Simulation summary

Within DFT-r2SCAN, a Ga atom (bonded to 4 O; to 5 O without the defect; 2.30 Å from the defect) at an O vacancy (charge +2; the missing O was bonded to 1 In and 2 Ga; nearest metals In at 2.3 Å, Ga at 2.3 Å, Ga at 2.4 Å, In at 2.9 Å and In at 3.4 Å) in amorphous In-Ga-Zn-O (In:Ga:Zn = 3:2:1) (remark: not checked against measurements; a learned potential made the glass; includes a lasting rearrangement of the glass; without the cell's charged background, about 0.2 eV higher per unit of positive charge; with the core hole its sign may differ) is found to have an initial-state Ga 1s binding energy relative to the average for gallium in the defect-free film of 0.36 eV and a defect-induced initial-state shift in the Ga 1s binding energy of the same atom of 0.46 eV.

cleavage of the Si(OH)F-Si back bond (the Si-Si bond) by water with NH3 as helper on an edge of a ten-atom Si cluster capped with H, representing a Si(100) face, in aqueous solution (3 extra explicit H2O, [etchant] = 1 M, associative pathway) was studied in r2SCAN-D4/SMD//B3LYP-D4 (remark: this method missed its lab check), where its largest free energy barrier at 25 °C measured from the reactants or any preceding minimum equals 43.9 kJ mol⁻¹ and its per-bond log10 TST rate (rate in s⁻¹) for 1 M etchant at T = 25 °C equals 5.1.

The point defect P_{Sb} in orthorhombic Sb2Se3 (4c Wyckoff site, 6 Se neighbors, mean distance 2.95 Å) was studied in DFT-HSE06 (remark: a charge may not be stable), where its (2-/0) CTL below the CBM equals 0.12 eV.

Au on Si's site in 4H-SiC in P63mc (4H polytype, charge -1, spin 1, on the hexagonal site of Si, about Cs symmetry, nucleus: C with 3 Si at 1.83 to 1.84 Å and 1 Au at 2.14 Å, 2.14 Å from the atom with the most spin, mean of 2 alike) was studied in r2SCAN on HSE06 geometries (remark: the ground state is unsure), where its ∫(ρ↑ − ρ↓) dV over the atom's Voronoi cell equals 0.333 electrons.

Li-Ga co-doped h-BN-like ZnO (16.7% Li, 16.7% Ga of cation sites), constrained to be planar (fully relaxed Zn32Li8Ga8O48 supercell, one special quasi-random structure) was studied in r2SCAN+rVV10, where its average QTAIM atomic charge of Zn equals 1.31 e, its average QTAIM atomic charge of Li equals 0.90 e, its average QTAIM atomic charge of Ga equals 1.94 e and its average QTAIM atomic charge of O equals -1.34 e.

atomic F on the Si-terminated PtSi(011) surface (axes b < a < c, 1.3 F atoms/nm², most stable site) was studied in rev-vdW-DF2, where its vertical offset of F above the highest atoms of the clean substrate equals 1.49 Å, its nearest F–Si separation equals 1.62 Å and its F Bader charge equals -0.84 e.

Within r2SCAN+rVV10, polar orthorhombic (Pca21) Hf0.5Zr0.5O2 with Ba on 6.25% of the cation sites and Nb on 12.5% of the cation sites (no applied stress, one quasirandom Hf13Zr13Nb4Ba2O64 supercell, single-domain homogeneous reversal by way of the T phase (P4_2/nmc)) (remark: not checked against measurements) is found to have a barrier height for polarization switching of 39.2 meV per formula unit, an energy difference between the reversed and initial states at fixed dopant positions of -21.9 meV per formula unit and a spontaneous polarisation along c, taken as half the switched charge of 53.3 μC/cm².

Within rev-vdW-DF2, the surface reaction H2O* → OH* + H* on the (211) face of iridium at an initial methylcyclopentadienyl (MeCp) coverage of 1.6 nm⁻² (slab cell with a surface area of 1.82 nm²) (remark: not checked against measurements) is found to have a reaction energy with each species adsorbed separately of -0.74 eV.

Within DFT-PBEsol, a (110) SrTiO3/CaTiO3 perovskite SL (3 and 1 cation planes in turn, stress-free, space group Pnc2, pseudocubic axes a ≤ b) (remark: not checked against measurements; the cell is polar, so this may be a frozen ferroelectric's response; omits the quantum motion that keeps real SrTiO3 non-polar) is found to have a point-charge polarization with formal ionic charges of 18.5 μC/cm².

Within r2SCAN+rVV10, ZnO in the sodium chloride structure with Li occupying 4.17% of the cation positions and 2.08% of the O positions left vacant to balance the charge (fully relaxed Zn46Li2O47 supercell, one special quasi-random structure) (remark: not checked against measurements) is found to have a lattice constant a of 4.249 Å.

A surface O atom (bonded to Si, and to N of the adsorbate; 1.1 Å below the adsorbate-free surface's top heavy atom) beside adsorbed atomic N on a-SiO2 (4.1 OH/nm²) (adsorption density 0.69 nm⁻²) was studied in r2SCAN ΔSCF on r2SCAN+rVV10 geometries (remark: its lab check passed, but had no case like this; one small patch, and a learned potential made the glass; the surface is metastable, as it has a lower form; a bond of the surface opens), where its O 1s binding energy (referenced to the vacuum level of the adsorbate-free surface, calibrated to one measured line) equals 539.26 eV, its O 1s relative binding energy (substrate line set to zero) equals 1.05 eV, its O 1s initial-state shift vs. the substrate line equals 1.42 eV and its relaxation contribution to the O 1s chemical shift with respect to the substrate peak equals -0.37 eV.

Within rev-vdW-DF2 on r2SCAN+rVV10 geometries, the reaction Si-C + HCl → Si-Cl + H-C of one molecule with one Si-C bond in hydrogenated amorphous silicon carbonitride (SiCN:H) with 21% H (modelled as Si46N32C26H28) (at the bond with the lowest transition state found) (remark: barely checked against measurements; the glass is a bond-switching model; this glass's gap and easiest reactions may be those of defects; probably about 0.2 eV too low, to judge by coupled cluster on molecules; the molecule may have easier ways to react) is found to have an activation barrier ΔE‡ referenced to the molecule's most stable precursor state at the bond of 1.04 eV.

A Zn atom (bonded to 4 O; 2.92 Å from the defect) at interstitial H (charge +1; as a hydroxyl; nearest metals In at 2.7 Å, In at 2.8 Å, Zn at 2.9 Å, Zn at 2.9 Å and Ga at 3.1 Å) in amorphous In-Ga-Zn-O (In:Ga:Zn = 1:1:2) was studied in HSE06 on r2SCAN geometries (remark: such values missed their lab check; a learned potential made the glass), where its electric quadrupole interaction constant C_Q(⁶⁷Zn) equals -27.9 MHz.

Within RPBE//rev-vdW-DF2, Mo(PF3)6(ads) → Mo(PF3)5(ads) + PF3(ads) on O-covered Mo(110), initial O coverage 6.8 atoms nm⁻² (slab cell with a surface area of 1.75 nm²) (remark: this method puts whole depositions too far uphill; a bond is so stretched that an adsorbate may be little more than its pieces) is found to have a reaction energy with each species adsorbed separately of 1.41 eV.

Within LAK on r2SCAN geometries, a Zn atom (bonded to 4 O; 2.49 Å from the defect) at interstitial H (charge +1; as a hydroxyl; nearest metals Zn at 2.3 Å, Zn at 2.4 Å, Zn at 2.5 Å, Zn at 2.5 Å and Zn at 2.8 Å) in amorphous In-Zn mixed oxide with a molar In-to-Zn ratio of 1:5 (remark: such values missed their lab check; a learned potential made the glass) is found to have an electric quadrupole interaction constant C_Q(⁶⁷Zn) of 23.2 MHz.

Within DFT (LDA), calcium- and zirconium-codoped wurtzite GaN, with 8.33% and 8.33% of cation sites occupied, respectively (uniform switching path through layered-hexagonal, (0001) film, ε_biax = +2%, one quasirandom Ga40Ca4Zr4N48 cell) (remark: not checked against measurements) is found to have a barrier height for polarization switching of 332.0 meV per formula unit, an energy difference between the reversed and initial states at fixed dopant positions of 10.2 meV per formula unit and a spontaneous polarisation along c, taken as half the switched charge of 116.0 μC/cm².